Simulation summary

LaFeF₆ [Fm3̄m] | r2SCAN+U | band gap pressure coefficient: -6.5 meV/GPa | calculated V(dE_g/dV): 0.53 eV | calculated slope of the minimum direct gap vs. ln(V/V0): 0.52 eV | volume scaling exponent of the magnetic moment: 0.02 | bulk modulus (K): 80.8 GPa
AuIn5Te8 [C2] | r2SCAN+rVV10 | band gap pressure coefficient: 15.8 meV/GPa | calculated V(dE_g/dV): -0.47 eV | calculated slope of the minimum direct gap vs. ln(V/V0): -0.47 eV | bulk modulus (K): 29.8 GPa
devitrite (Na₂Ca₃Si₆O₁₆) | r2SCAN meta-GGA | band gap pressure coefficient: 24.1 meV/GPa | calculated V(dE_g/dV): -1.71 eV | calculated slope of the minimum direct gap vs. ln(V/V0): -2.67 eV | bulk modulus (K): 71.1 GPa
Ba₄Cu₃SnO₉ [Pm3̄n] | r2SCAN meta-GGA | band gap pressure coefficient: 8.2 meV/GPa | calculated V(dE_g/dV): -1.00 eV | calculated slope of the minimum direct gap vs. ln(V/V0): -3.36 eV | volume scaling exponent of the magnetic moment: 0.21 | bulk modulus (K): 123 GPa
MnSnTeO₆ [P3̄1c] | r2SCAN+U | band gap pressure coefficient: -29.3 meV/GPa | calculated V(dE_g/dV): 3.36 eV | calculated slope of the minimum direct gap vs. ln(V/V0): 3.36 eV | volume scaling exponent of the magnetic moment: 0.05 | bulk modulus (K): 115 GPa
MnNb₂S₆ [C2/m] | r2SCAN+rVV10 | band gap pressure coefficient: 3.2 meV/GPa | calculated V(dE_g/dV): -0.10 eV | calculated slope of the minimum direct gap vs. ln(V/V0): 1.18 eV | volume scaling exponent of the magnetic moment: 0.19 | bulk modulus (K): 32.6 GPa
C₉H₁₂BIO₅ [P1̄] | r2SCAN+rVV10 | band gap pressure coefficient: -95.5 meV/GPa | calculated V(dE_g/dV): 1.31 eV | calculated slope of the minimum direct gap vs. ln(V/V0): 1.40 eV | bulk modulus (K): 13.7 GPa
YBiO₃ [Pnma] | r2SCAN meta-GGA | band gap pressure coefficient: 7.4 meV/GPa | calculated V(dE_g/dV): -0.91 eV | calculated slope of the minimum direct gap vs. ln(V/V0): -0.91 eV | bulk modulus (K): 122 GPa
MgNb₂Rh₃Bi₃ [Cc] | r2SCAN meta-GGA | band gap pressure coefficient: 4.7 meV/GPa | calculated V(dE_g/dV): -0.62 eV | calculated slope of the minimum direct gap vs. ln(V/V0): -0.70 eV | bulk modulus (K): 131 GPa
Ba2Co(AsO4)2 [P-1] | r2SCAN+U | band gap pressure coefficient: 2.8 meV/GPa | calculated V(dE_g/dV): -0.15 eV | calculated slope of the minimum direct gap vs. ln(V/V0): -0.02 eV | volume scaling exponent of the magnetic moment: -0.01 | bulk modulus (K): 54.9 GPa
Bi3CrSe6 [P21/m] | r2SCAN+rVV10 | band gap pressure coefficient: -18.0 meV/GPa | calculated V(dE_g/dV): 0.64 eV | calculated slope of the minimum direct gap vs. ln(V/V0): -0.29 eV | volume scaling exponent of the magnetic moment: 0.24 | bulk modulus (K): 35.5 GPa
NOF [P212121] | r2SCAN+rVV10 | band gap pressure coefficient: -151 meV/GPa | calculated V(dE_g/dV): 1.67 eV | calculated slope of the minimum direct gap vs. ln(V/V0): 1.20 eV | bulk modulus (K): 11.0 GPa